Calculated properties

HSE06 predicts that Au1 Na3 Se2 (R-3c) has a computed minimum vertical band gap of 3.573 eV.